Simulation summary

| formula | space group | system | method | remark | result |
|---|---|---|---|---|---|
| rhombohedral MnAlO₃ | #148 | - | DFT-PBEsol | not the ground state | density of electronic states g(E) within roughly 0.2 eV on either side of the Fermi level 0.587 states/eV per atom; spin polarisation in the vicinity of the Fermi level 99.81 %; largest atomic spin magnetic moment 3.425 Bohr magnetons |
| orthorhombic SnGe₅ | #44 | +4.5% biaxial strain parallel to (010) | DFT-PBEsol | - | density of electronic states g(E) within roughly 0.2 eV on either side of the Fermi level 0.079 states/eV per atom; energy relative to the unstrained structure 37.98 meV per atom; average in-plane stress (tensile positive) 5.099 GPa |
| monoclinic In₄N₃Sb | #6 | - | AM05 | - | density of electronic states g(E) within roughly 0.2 eV on either side of the Fermi level 0.153 states/eV per atom |
| L12 HfPt₃ | - | - | MS-PBEl | - | density of electronic states g(E) within roughly 0.2 eV on either side of the Fermi level 0.057 states/eV per atom |
| cubic Mg₆ZnAl | #200 | - | N12-SX | doubtful | density of electronic states g(E) within roughly 0.2 eV on either side of the Fermi level 0.259 states/eV per atom |
| trigonal TiNbCN | #164 | - | DFT-r2SCAN | - | density of electronic states g(E) within roughly 0.2 eV on either side of the Fermi level 0.327 states/eV per atom |
| orthorhombic PtRh₃ | #25 | cell parameters taken from PtAu₃ | BEEF-vdW | - | density of electronic states g(E) within roughly 0.2 eV on either side of the Fermi level 2.798 states/eV per atom; mean magnitude of the group velocity on the Fermi surface 2.149 10⁵ m/s |
| CsZn4BiAs2 | P4/mmm | at 1 GPa | optB88-vdW | - | density of electronic states g(E) within roughly 0.2 eV on either side of the Fermi level 0.143 states/eV per atom |
| NiAs-type TiS | - | uniaxial strain ε = -3.6% along [11̄00] | r2SCAN+rVV10 | - | density of electronic states g(E) within roughly 0.2 eV on either side of the Fermi level 0.467 states/eV per atom; mean magnitude of the group velocity on the Fermi surface 2.911 10⁵ m/s; energy relative to the unstrained structure 9.570 meV per atom; applied uniaxial stress (σ > 0 for tension) -6.454 GPa |
| C54 TiSi₂ | #70 | uniaxial strain ε = -2.4% along [100] | DFT (LDA) | - | density of electronic states g(E) within roughly 0.2 eV on either side of the Fermi level 0.378 states/eV per atom |
| cubic HfNb | #227 | - | DFT (LDA) | - | density of electronic states g(E) within roughly 0.2 eV on either side of the Fermi level 1.573 states/eV per atom; mean magnitude of the group velocity on the Fermi surface 4.441 10⁵ m/s |
| trigonal ScTi₂N₃ | #164 | cell parameters taken from ScHf₂N₃ | AM05 | - | density of electronic states g(E) within roughly 0.2 eV on either side of the Fermi level 0.377 states/eV per atom |
| PdSe2F | C2221 | +3% uniaxial strain along [100] | DFT (LDA) | - | density of electronic states g(E) within roughly 0.2 eV on either side of the Fermi level 0.532 states/eV per atom |
| hexagonal ZrRuGa | #189 | - | r2SCAN+SOC | - | density of electronic states g(E) within roughly 0.2 eV on either side of the Fermi level 0.273 states/eV per atom |
| tetragonal TlGe₂Sb | #122 | - | optB88-vdW | - | density of electronic states g(E) within roughly 0.2 eV on either side of the Fermi level 0.129 states/eV per atom |
| tetragonal Sc₄SbS₄ | #87 | cell parameters taken from Sc₄AsS₄ | TM | - | density of electronic states g(E) within roughly 0.2 eV on either side of the Fermi level 0.259 states/eV per atom |